Simulation summary

compound  symmetry  system  functional  result  experiment
trigonal Hf2Mo  P-3m1  -  SevenNet-l3i5 (machine-learned potential)  shear modulus (VRH average) 9.75 GPa; Young's modulus (Voigt–Reuss–Hill average) 28.53 GPa; elastic stiffness coefficient c11 158.0 GPa; elastic stiffness coefficient c12 136.9 GPa; elastic stiffness coefficient c13 113.0 GPa; elastic stiffness coefficient c33 136.6 GPa  -
CaTaNO2  P4mm  -  SevenNet-l3i5 (machine-learned potential)  shear modulus (VRH average) 44.14 GPa; Young's modulus (Voigt–Reuss–Hill average) 115.7 GPa; elastic stiffness coefficient c11 275.6 GPa; elastic stiffness coefficient c12 80.58 GPa; elastic stiffness coefficient c13 85.87 GPa; elastic stiffness coefficient c33 77.87 GPa  -
orthorhombic TaW2Ti  Imm2  -  EAM (force field)  shear modulus (VRH average) 97.40 GPa; Young's modulus (Voigt–Reuss–Hill average) 252.5 GPa; Voigt-Reuss-Hill Poisson ratio ν_VRH 0.296; polycrystalline P-wave velocity 4.773 km/s; speed of sound (shear waves, polycrystal) 2.568 km/s; Debye temperature from elastic wave velocities 333.5 K  -
trigonal Co7Al2  P-3m1  -  EAM (force field)  shear modulus (VRH average) 56.68 GPa; Young's modulus (Voigt–Reuss–Hill average) 153.8 GPa; elastic stiffness coefficient c11 295.5 GPa; elastic stiffness coefficient c12 137.4 GPa; elastic stiffness coefficient c13 108.3 GPa; elastic stiffness coefficient c33 314.4 GPa  -
tetragonal V2Ir3In  P4/mmm  -  MACE-MPA-0 (machine-learned potential)  shear modulus (VRH average) 88.66 GPa; Young's modulus (Voigt–Reuss–Hill average) 234.1 GPa; elastic stiffness coefficient c11 383.3 GPa; elastic stiffness coefficient c12 112.7 GPa; elastic stiffness coefficient c13 160.8 GPa; elastic stiffness coefficient c33 318.8 GPa  -
TiNiAl2  Cmcm  -  DFT (PBEsol)  shear modulus (VRH average) 70.13 GPa; Young's modulus (Voigt–Reuss–Hill average) 179.8 GPa; Voigt-Reuss-Hill Poisson ratio ν_VRH 0.282; polycrystalline P-wave velocity 7.017 km/s; speed of sound (shear waves, polycrystal) 3.868 km/s; Debye temperature from elastic wave velocities 529.8 K  -
monoclinic HfSnS4  C2/m  -  rev-vdW-DF2  shear modulus (VRH average) 22.47 GPa; Young's modulus (Voigt–Reuss–Hill average) 56.52 GPa; Voigt-Reuss-Hill Poisson ratio ν_VRH 0.258  -
Ti3Os  Immm  -  MACE-MPA-0 (machine-learned potential)  shear modulus (VRH average) 73.74 GPa; Young's modulus (Voigt–Reuss–Hill average) 193.2 GPa; Voigt-Reuss-Hill Poisson ratio ν_VRH 0.310; polycrystalline P-wave velocity 5.507 km/s; speed of sound (shear waves, polycrystal) 2.890 km/s; Debye temperature from elastic wave velocities 384.3 K  -
cubic Zr3GeO8  P-43m  -  DFT (PBEsol)  shear modulus (VRH average) 96.50 GPa; Young's modulus (Voigt–Reuss–Hill average) 254.4 GPa; elastic stiffness coefficient c11 393.9 GPa; elastic stiffness coefficient c12 152.9 GPa; elastic stiffness coefficient c44 83.13 GPa  -
Ga4Bi2AsSb  P3m1  -  MACE-MPA-0 (machine-learned potential)  shear modulus (VRH average) 19.16 GPa; Young's modulus (Voigt–Reuss–Hill average) 50.39 GPa; elastic stiffness coefficient c11 69.05 GPa; elastic stiffness coefficient c12 34.86 GPa; elastic stiffness coefficient c13 28.12 GPa; elastic stiffness coefficient c33 89.70 GPa  -
Al2Se2Te  I41md  -  DFT (PBEsol)  shear modulus (VRH average) 16.71 GPa; Young's modulus (Voigt–Reuss–Hill average) 40.65 GPa; elastic stiffness coefficient c11 55.41 GPa; elastic stiffness coefficient c12 10.64 GPa; elastic stiffness coefficient c13 11.19 GPa  -
LiBa2AgBi2  P-6m2  -  PET-OMAD-S+D3(BJ) (machine-learned potential)  shear modulus (VRH average) 25.48 GPa; Young's modulus (Voigt–Reuss–Hill average) 62.49 GPa; elastic stiffness coefficient c11 87.66 GPa; elastic stiffness coefficient c12 25.74 GPa; elastic stiffness coefficient c13 25.70 GPa; elastic stiffness coefficient c33 39.17 GPa  -
monoclinic ordered SrBr0.75Cl1.25  Pm  -  DFT (PBEsol)  shear modulus (VRH average) 10.26 GPa; Young's modulus (Voigt–Reuss–Hill average) 26.53 GPa; highest zone-center phonon frequency of the computed cell 202.3 cm⁻¹; E_mix (ref. SrBr2 and SrCl2, both Pnma) 8.259 meV atom⁻¹; Voigt-Reuss-Hill Poisson ratio ν_VRH 0.293; polycrystalline P-wave velocity 3.201 km/s  -
hexagonal close-packed barium  -  initial space group Cmcm  PET-OMAD-S (machine-learned potential)  shear modulus (VRH average) 4.36 GPa; Young's modulus (Voigt–Reuss–Hill average) 10.72 GPa; ΔE vs. BCC -0.65 meV atom⁻¹; Voigt-Reuss-Hill Poisson ratio ν_VRH 0.230; polycrystalline P-wave velocity 1.783 km/s; speed of sound (shear waves, polycrystal) 1.056 km/s  Ba (BCC, Im-3m): Young's modulus 12.4 GPa (298 K); Ba (Im-3m): shear modulus 4.86 GPa, longitudinal speed of sound 2.16 km/s; Ba (W type (bcc), Im-3m): transverse speed of sound 1160 m/s; Ba (bcc, Im-3m): Poisson's ratio 0.28
monoclinic CaBi2S2O2  Cm  -  SevenNet-0 (machine-learned potential)  shear modulus (VRH average) 7.61 GPa; Young's modulus (Voigt–Reuss–Hill average) 19.32 GPa; highest zone-center phonon frequency of the computed cell 428.0 cm⁻¹; Voigt-Reuss-Hill Poisson ratio ν_VRH 0.270; polycrystalline P-wave velocity 2.161 km/s; speed of sound (shear waves, polycrystal) 1.212 km/s  -
tetragonal ordered Sn0.25Ge0.5Si0.25O2  P-4  -  DFT (PBEsol)  shear modulus (VRH average) 13.55 GPa; Young's modulus (Voigt–Reuss–Hill average) 34.02 GPa; elastic stiffness coefficient c11 51.76 GPa; elastic stiffness coefficient c12 -8.55 GPa; elastic stiffness coefficient c13 20.59 GPa  -